Computed values

* WMo (No. 65), Ge in dilute solid solution: r2SCAN solution enthalpy ΔH_sol of germanium 0.54 eV, enthalpy of dissolution per Ge atom at saturation 1.15 eV, Ge-induced volume change per dopant atom -1.5 Å^3, binding energy of the germanium–vacancy complex 0.59 eV